1. gas-phase dissociation GaMe2(acac) → GaMe(acac) + CH3, acac: acetylacetonato: B2GP-PLYP-D3(BJ)//ωB97X-D3(BJ) (remark: not checked against measurements) energy required to break the bond at T = 0 K 3.34 eV
2. Ni(CO)$_2$(OH$_2$) → Ni(CO)(OH$_2$) + CO (gas phase): PBE0-D3(BJ)//ωB97X-D3(BJ) (remark: not checked against measurements) energy required to break the bond at T = 0 K 1.30 eV
3. Mo(OH) → Mo + OH (gas phase): CCSD(T)//ωB97X-D3(BJ) (remark: not checked against measurements) energy required to break the bond at T = 0 K 3.58 eV
4. gas-phase dissociation Mo(vinyl)F5 → Mo(vinyl)F4 + F: PBE0-D3(BJ)//ωB97X-D3(BJ) (remark: not checked against measurements) energy required to break the bond at T = 0 K 3.02 eV